Simulation summary

When the P21/c monoclinic phase of Hf$_{0.5}$Zr$_{0.5}$O$_2$ with Si dopants occupying 3.12% of cation sites (zero stress, one Zr$_{16}$Hf$_{15}$SiO$_{64}$ special quasirandom structure (SQS)) is calculated with r²SCAN+rVV10, the average Born effective charge of Si is 4.32 e, the average Born effective charge of Hf is 5.15 e, the average Born effective charge of Zr is 5.25 e and the average Born effective charge of O is -2.59 e.
When monoclinic (P21/c) HfO2 with Si on 6.25% of the cation sites (clamped to the polar phase's (001) plane at 0% biaxial strain, in its own lowest orientation, one quasi-random Hf30Si2O64 cell) is calculated with r²SCAN+rVV10, the average Born effective charge of Si is 4.12 e, the average Born effective charge of Hf is 5.13 e and the average Born effective charge of O is -2.53 e.
We ran r²SCAN+rVV10 on the tetragonal polymorph of Hf$_{0.5}$Zr$_{0.5}$O$_2$ (P42/nmc) with silicon replacing 6.25% of the host cations (in-plane lattice fixed to the polar phase's (111) plane at +1% biaxial strain, most stable orientation of this phase, one Hf$_{15}$Zr$_{15}$Si$_2$O$_{64}$ special quasirandom structure) (remark: the tetragonal cell is distorted, and is tetragonal only on average) and found that its average Born effective charge of Si is 3.80 e, its average Born effective charge of Hf is 5.23 e, its average Born effective charge of Zr is 5.33 e and its average Born effective charge of O is -2.59 e.
We ran r²SCAN+rVV10 on the tetragonal polymorph of ZrO$_2$ (P42/nmc) with silicon replacing 9.38% of the host cations (zero stress, one Zr$_{29}$Si$_3$O$_{64}$ special quasirandom structure (SQS)) (remark: the tetragonal cell is distorted, and is tetragonal only on average; the cell is held, and may deform if free) and found that its average Born effective charge of Si is 3.93 e, its average Born effective charge of Zr is 5.38 e and its average Born effective charge of O is -2.62 e.
When silicon-doped HfO$_2$ in the polar Pca2_1 phase, Si on 9.38% of cation sites (zero stress, one Hf$_{29}$Si$_3$O$_{64}$ special quasirandom structure (SQS)) is calculated with r²SCAN+rVV10 (remark: the polar phase is strongly distorted; the cell is held, and may deform if free), the average Born effective charge of Si is 4.37 e, the average Born effective charge of Hf is 5.18 e and the average Born effective charge of O is -2.55 e.
We ran r²SCAN+rVV10 on polar orthorhombic (Pca21) ZrO2 with Si on 6.25% of the cation sites ((001) film at -1% biaxial strain, one quasi-random Zr30Si2O64 cell) and found that its average Born effective charge of Si is 4.16 e, its average Born effective charge of Zr is 5.34 e and its average Born effective charge of O is -2.63 e.